With PBEsol, we obtain for randomly placed Ag atoms on Ni sites in orthorhombic nickel monosilicide [No. 62] (6.2 defects per 100 lattice sites, i.e. 12% of the Ni sublattice) a typical spacing from one silver atom to the closest other silver atom of 3.59 Å, a typical nearest-neighbor distance from Ag to Ni of 2.67 Å, a typical nearest-neighbor distance from Ag to Si of 2.42 Å, a typical spacing from one nickel atom to the closest other nickel atom of 2.65 Å, a typical nearest-neighbor distance from Ni to Si of 2.27 Å and a typical spacing from one silicon atom to the closest other silicon atom of 2.63 Å.